formula	case	theory	average Mn–C bond length [Å]	shortest intermolecular hydrogen–hydrogen contact distance [Å]	shortest intermolecular C···H distance [Å]	shortest intermolecular carbon–carbon contact distance [Å]
solid Mn(C11H21Si2)2 (C11H21Si2 has SMILES C[Si](C)(C)c1cc[c-]([Si](C)(C)C)c1)	molecular crystal, space group P21/c, 4 formula units per primitive cell	rev-vdW-DF2	2.373	2.11	2.73	3.62